Crystal, Space group, Case, Theory, Remark, Result
AlN, P6₃mc, "He_i at the I2 fault lying in the (0001) plane, charge 0", PBEsol on r2SCAN geometries, not checked against measurements, "E_seg at the most favorable fault site, negative for attraction to the fault 0.320 eV; ΔE_seg (most favorable site near the fault, negative = segregation favored) -0.005 eV"
underdense amorphous InGaZnO₄ of density 5.53 g/cm³, -, "Ga atom (bonded to 4 O; 3.76 Å from the defect) at an O vacancy holding one H (charge -1; as H on metal; the missing O was bonded to 1 Ga and 2 Zn; nearest metals Ga at 1.8 Å, Zn at 2.1 Å, Zn at 2.6 Å, In at 2.9 Å and Ga at 3.1 Å)", r²SCAN, "such values missed their lab check; a learned potential made the glass; the structure isn't a minimum in HSE06; it may ionize in a larger cell; metals trap two of the electrons, and in HSE06 such forms are almost never as stable as charge +1; includes a lasting rearrangement of the glass", gallium-71 quadrupolar coupling C_Q -13.0 MHz; η (EFG) 0.66